{"formula": "Y3InS6", "sg": "Cmc21, No. 36", "xc": "DFT-PBEsol", "theoretical band-gap energy [eV]": 1.90}
{"formula": "Ag4Ga4S6TeSe", "sg": "P1, No. 1", "xc": "SCAN0", "theoretical band-gap energy [eV]": 2.82}
{"formula": "Ti3Si2O", "sg": "C2/m", "xc": "HSE12s", "theoretical band-gap energy [eV]": 0.00}
{"formula": "PbHfS3", "sg": "R-3", "xc": "HSE12", "theoretical band-gap energy [eV]": 2.05}
{"formula": "RuCo2Ni2Si10", "sg": "R3m", "case": "-3.6% biaxial strain in the (0001) plane, other dimensions held", "xc": "HISS", "theoretical band-gap energy [eV]": 0.00}
{"formula": "Ta2TiSiC4", "sg": "P3m1", "case": "P3m1 order with 30% unlike pairs", "xc": "DFT-HSE06", "theoretical band-gap energy [eV]": 0.00}
{"formula": "Ga3AlN3P", "sg": "R3m", "case": "-1.5% biaxial strain in the (0001) plane", "xc": "evGW@r²SCAN", "theoretical band-gap energy [eV]": 1.05}
{"formula": "TiMoCo", "sg": "Imm2, No. 44", "case": "same cell size and shape as WMoCo", "xc": "vdW-DF-cx", "theoretical band-gap energy [eV]": 0.00}
{"formula": "In7GaP2As6", "sg": "Pmm2, No. 25", "case": "+2% biaxial strain in (001), no Poisson relaxation", "xc": "B3LYP", "theoretical band-gap energy [eV]": 0.52}
{"formula": "Ru5Pd2Si2Ge2", "sg": "P3m1", "case": "on the lattice of Ru5Ni2Si2Ge2", "xc": "DFT-PBEsol", "theoretical band-gap energy [eV]": 0.00}
{"formula": "Ti4ZnRh", "sg": "P4/nmm, No. 129", "case": "pressurized to 16 GPa", "xc": "BEEF-vdW", "theoretical band-gap energy [eV]": 0.00}
{"formula": "Ta3Ni", "sg": "Pm-3n, No. 223", "xc": "HSE03", "theoretical band-gap energy [eV]": 0.00}
{"formula": "CuNCO", "sg": "P21/m, No. 11", "xc": "HSE06+D3", "theoretical band-gap energy [eV]": 4.52}
{"formula": "CrNi3", "sg": "Pmmm, No. 47", "case": "(001) in-plane biaxial strain of +1.5%", "xc": "DFT-PBEsol", "theoretical band-gap energy [eV]": 0.00}
{"formula": "Li2MgBr4", "sg": "Cmmm", "case": "+0.8% uniaxial strain along [010]", "xc": "AM05", "theoretical band-gap energy [eV]": 4.62}
{"formula": "Ti3MoCo2Si3", "sg": "Amm2, No. 38", "case": "+2% biaxial strain in (001), no Poisson relaxation", "xc": "DFT-HSE06", "theoretical band-gap energy [eV]": 0.00}